First-principles data

r²SCAN predicts that rhombohedral Ir-Au compound Ir₃Au (space group R3̄m) has a Debye temperature from elastic wave velocities of 323.4 K.
SevenNet-l3i5 (machine-learned potential) gives monoclinic Ta-Au compound TaAu₄ (space group C2/m) (remark: doubtful: it relaxed to a cell whose proportions differ from the given one's by over 8%) a Debye temperature from elastic wave velocities of 119.6 K.